formula & symmetry & theory & highest AO figure of merit for longitudinal acoustic waves [10⁻¹⁵ s³/kg] & maximum Brillouin figure of merit n⁷p²/(ρv) [10⁻⁹ m² s/kg] & mean refractive index change per unit pressure [10⁻³ per GPa] & max. stress optical coefficient (SOC) [per TPa] \\
\hline
Ba4Ga4SnSe12 & P-421c & r²SCAN+rVV10 & 42.78 & 649 & 24.35 & 21.82 \\
Zn$_{2}$As$_{2}$O$_{7}$ & C2/c & r²SCAN+rVV10 & 10.96 & 78.0 & 8.06 & 9.60 \\
mazorite (Ba$_{3}$P$_{2}$O$_{8}$) & - & r²SCAN & 1.46 & 46.9 & 5.01 & 2.51 \\
Al2SiTe & I-42d & r²SCAN+rVV10 & 11.37 & 21.3 & -4.82 & 29.8 \\